Formula & Symmetry & Case & Theory & Remark & Result \\
\hline
rutile TiO2 with 1 Al for Ti and 1 P for Ti in 16 formula units & - & lowest arrangement found, stress-free, space group P1, the ideal rutile cell's axes a ≤ b & DFT-PBEsol & not checked against measurements; the rutile cell can't hold a distortion that may lower it & cell length a 4.618 angstrom; lattice constant b 4.639 angstrom; lattice constant c 2.920 angstrom; unit-cell volume per formula unit (V/Z) 31.27 Å³; largest absolute difference between a cell angle and 90° 0.7 deg \\
Y in place of Al at the 180° domain wall on (21-30) in wurtzite AlN & - & an IDB* with a kink every 2½ cells, whose step moves those kinks, charge 0, one defect per 123 Å² of wall & PBEsol on r2SCAN+rVV10 geometries & not checked against measurements & ΔE‡ of the domain-wall step through the defect, easier direction 1.090 eV; harder-direction activation barrier for a domain-wall step across the defect 1.115 eV; overall energy barrier for the domain wall to pass the defect, easier direction 1.498 eV; highest overall energy barrier for domain-wall motion past the defect in the harder direction 1.575 eV; clean-wall barrier for an equal wall area 1.397 eV \\
Si(100)-(2×1), with one F on each dimer atom & - & etch step (*Si)2(*SiF)SiF + F2(g) → (*Si)(*SiF)SiF2 + *SiF (F2 breaking the Si-Si back bond; biaxially strained by +2%), 1.23 nm² cell & r2SCAN+rVV10 & its k-points omit Γ, so the gap may be too wide & HOMO level of the slab before the etch step (E$_{vac}$ = 0) -6.90 eV; vacuum-aligned LUMO level of the starting slab -5.51 eV; vacuum-referenced energy of the slab's highest occupied state after reaction and desorption of any volatile product -7.01 eV; vacuum-referenced energy of the slab's lowest unoccupied state after reaction and desorption of any volatile product -5.41 eV \\
the Si-terminated fluorite NiSi2(111) / about 10 Å of melt-quenched TaN / Si-terminated fluorite NiSi2(111) junction & - & the lowest in energy of 3 small samples, listed from the bottom up, close-packed rows parallel, the two leads twinned & PBEsol + Landauer transport & the same calculation in r2SCAN missed its lab check on sharp joins of pure metals; a learned potential made the glass & areal resistance 8.31 fΩ m²; R̄ 83.6 %; conductance per area from the Landauer formula 0.1006 ×10¹⁵ S/m² \\
Sc-doped wurtzite AlN with Sc on 16.7% of cation sites & - & (0001) film, biaxial strain ε = -1%, one Al$_{40}$Sc$_8$N$_{48}$ quasirandom cell, no domain walls & DFT-r2SCAN & not checked against measurements & elastic stiffness constant C$_{11}$ 366 GPa; elastic stiffness constant C$_{12}$ 155 GPa; elastic stiffness constant C$_{13}$ 125 GPa; elastic stiffness constant C$_{33}$ 314 GPa; elastic stiffness constant C$_{44}$ 105 GPa \\
step in which adsorbed C$_2$H$_2$ and adsorbed O react to give adsorbed CHC and adsorbed OH on Mo(321) & - & - & harmonic transition-state theory on rev-vdW-DF2 & this method missed its lab check on barriers & 200 °C forward rate constant per site at unit coverages, log10(k/s⁻¹) -0.6; 300 °C forward rate constant per site at unit coverages, log10(k/s⁻¹) 1.7; 400 °C forward rate constant per site at unit coverages, log10(k/s⁻¹) 3.4; log10(k$_{rev}$/s⁻¹) at 300 °C, per site at unit coverages 5.2 \\
SiH2(NEt2)2 adsorbed on β-Si3N4(0001) with 6.0 F and 6.0 NH per nm² & - & adsorbed without dissociation, 0.67/nm² & r2SCAN+rVV10 & - & shortest nonbonded H···H distance between adsorbate and surface 2.03 angstrom \\
LaOs$_4$B$_4$ & P4$_2$/n, no. 86 & DFT-r2SCAN optimised crystal structure & PBEsol + Boltzmann transport with a constant relaxation time & the same calculation in r2SCAN missed its lab check on Hall coefficients for a constant mean free path & ordinary Hall effect (OHE) coefficient in a weak a-axis magnetic field at 295 K (negative for electrons) 5.46 ×10⁻¹⁰ m³/C; normal Hall coefficient at 295 K in a weak magnetic field parallel to c (negative for n-type conduction) 2.39 ×10⁻¹⁰ m³/C; low-field ordinary Hall constant at 295 K, averaged over field directions (positive if hole-like) 4.44 ×10⁻¹⁰ m³/C \\
wurtzite-type AlN with zinc substituted on 8.33% and zirconium on 8.33% of the cation sites & - & no applied stress, one SQS realization with cell contents Al$_{40}$Zn$_4$Zr$_4$N$_{48}$ & r2SCAN+rVV10 & - & density 3.785 g/cm³; effective polar phonon frequency (⊥ c) 628 cm-1; effective IR-active phonon frequency for E ∥ c 529 cm-1 \\
clean (110) surface of RuAl & - & O atom (bonded to C, and to 2 Al and Ru of the surface) of intact adsorbed acetone, surface coverage 1.00 nm⁻² & PBEsol ΔSCF on r2SCAN+rVV10 geometries & not checked against measurements & core-level O 1s binding-energy shift (relative to O bonded to C in gaseous acetone, after adding the adsorbate-free surface's work function) -1.15 eV \\
amorphous InGaZnO$_4$ generated with a cooling rate of 3 K/ps & - & In atom (bonded to 5 O at 2.10 to 2.27 Å), pristine structure from quench run 5 & r2SCAN with semicore states & such values missed their lab check, which had only other elements; a learned potential made the glass; the sign means little, as η is near 1 & ¹¹⁵In C_Q 149 MHz \\
aniline adsorbed on chlorinated monoclinic HfO2(-111), with 2.3 terminal Cl and 6.9 bridging Cl per nm² & - & adsorbed without dissociation, 0.76/nm² & RPA+rSE@PBEsol//r2SCAN+rVV10 & not checked against measurements & adsorption energy, negative when adsorption is favourable -0.72 eV \\